Computed values

With RPBE, we obtain for InP (space group F-43m) (in tension along [221], other stresses relaxed) (remark: not checked against measurements) an engineering strain at the peak of the tensile stress–strain curve of 17.5 %.
Calculations on La₃TiSb₅ (space group #193) (r2SCAN-relaxed structure) with r2SCAN + SOC + Boltzmann transport with a constant mean free path (remark: not checked against measurements; without dispersion, so weakly bound layers or chains may lie too far apart) yield a transverse ordinary magnetoresistance Δρ/ρ_0 (three-axis mean, B × mean free path = 100 T·nm) of 2.3 %, a transverse ordinary magnetoresistance Δρ/ρ_0 (three-axis mean, B × mean free path = 1000 T·nm) of 45 %, an orbital Δρ_∥/ρ_0 averaged over three axes at Bℓ = 100 T·nm of 1.4 % and an orbital Δρ_∥/ρ_0 averaged over three axes at Bℓ = 1000 T·nm of 23 %.